Computed values

Hf3TiRh4P4 (P-43m), at the lattice parameters of Hf3TiRh4As4 / PET-OMat-S (machine-learned potential) (remark: without LO-TO splitting) / maximum zone-center phonon frequency (no LO-TO splitting) 274 cm⁻¹
Ti8Mo2NiPt (I4/mmm), -0.75% isotropic strain within the (100) plane / PBEsol / lowest zone-center optical phonon frequency (negative if imaginary) 48.13 cm⁻¹